Crystal & System & Functional & Remark & Initial-state O 1s binding-energy shift (relative to its element's mean in the defect-free film) [eV] & Initial-state O 1s binding-energy shift (relative to the same atom without the defect) [eV] \\
\hline
non-crystalline InGaZnO4 & O atom (bonded to 1 In, 1 Ga and 1 Zn; 3.80 Å from the defect) at an O vacancy holding one H (charge +1; as H on metal; the missing O was bonded to 2 In and 2 Zn; nearest metals Zn at 1.9 Å, In at 2.0 Å, In at 2.4 Å, Zn at 2.5 Å and Zn at 3.8 Å) & DFT (r2SCAN) & not checked against measurements; a learned potential made the glass; without the cell's charged background, about 0.2 eV higher per unit of positive charge; with the core hole its sign may differ & -0.23 & 0.01 \\